DFT results

- platinum silicide (space group Pnma, No. 62): RPBE on rescaled r2SCAN geometries (remark: not checked against measurements) bulk ballistic conductance per area at 300 K (along [010]) 0.425 ×10¹⁵ S/m²
- oxygen vacancy with incorporated hydrogen near the interface between amorphous HfO2 and the amorphous InGaZn4O7 beneath it, 0.9 Å from interface 2 on the amorphous InGaZn4O7 side: r²SCAN (remark: one site in one model; the passivant doesn't stay bonded at the defect; a nearby site is lower; a lower state of another sort isn't counted; includes a wider rearrangement of the stack; not checked against measurements) binding energy (positive if bound) relative to a free H atom (Fermi level at mid-gap of amorphous InGaZn4O7) 4.96 eV, binding energy (positive if bound) relative to a free H atom (Fermi level at the CBM of amorphous InGaZn4O7) 3.86 eV
- gaseous AsMe3, name: trimethylarsine: r2SCAN-D4//ωB97X-D3(BJ) (remark: this method's mean absolute error is over its lab check's limit) vertical ionization energy 8.51 eV
- beta-gallium(III) oxide, oxygen-site arsenic, O sublattice position coordinated by 3 Ga atoms, mean separation 1.91 Å, total spin magnetization 1 μB (charge state 0), 0 μB (charge state -1): r²SCAN (remark: one charge is never the lowest (negative U); this method missed its lab check) transition level above valence band (0/-1) 2.10 eV, transition level below conduction band (0/-1) 0.92 eV
- alpha-quartz silicon dioxide (space group P3_221, No. 154), complex formed by silicon-site boron and silicon-site phosphorus, charge -1, spin 1/2, about C1 symmetry, nucleus: O with 1 Si at 1.60 Å and 1 P at 1.75 Å, 1.75 Å from the atom with the most spin: PBEsol on HSE06 geometries (remark: this charge is never the stable one) isotropic ¹⁷O hyperfine coupling a -178 MHz, axial ¹⁷O hyperfine coupling b (A∥ = a + 2b) -26.3 MHz, quadrupole coupling eQVzz/h of ¹⁷O -5.92 MHz, net spin on the atom (in its Voronoi cell) 0.178 electrons
- proton dissociation step [In(H2O)6]^3+ <=> [In(OH)(H2O)5]^2+ + H^+ in water: PBE0-D3(BJ)/SMD//B3LYP-D4 with no outer waters and a literature proton hydration energy (remark: the same calculation in ωB97M-V/SMD missed its lab check; the method's mean absolute error on like measurements is 4.1 log units) pKa at 25 °C 0.1
- silicon carbodiimide nitride (space group Aea2, No. 41), oxygen in an interstitial position: HSE (remark: this charge state isn't settled) distance from the O atom to its nearest neighbour, N (charge +1) 1.32 Å, distance from the O atom to its nearest neighbour, N (charge 0) 1.46 Å, distance from the O atom to its nearest neighbour, Si (charge -2) 1.68 Å
- wurtzite ZnO (space group P63mc), S on O's site next to a vacancy of O, charge +2, atom: S with 4 Zn at 2.21 to 2.28 Å, part of the defect: r2SCAN ΔSCF (remark: such values missed their lab check, which had only other elements) core-level S 2p binding-energy shift (relative to S on O's site at charge 0) 1.03 eV, initial-state part of the S 2p shift (relative to S on O's site at charge 0) 1.10 eV, final-state (screening) part of the S 2p shift (relative to S on O's site at charge 0) -0.07 eV